DFT results

A (110)-oriented surface of AlFe (space group #123) (top layer AlFe, then AlFe) was studied in r2SCAN, where its work function equals 4.58 eV.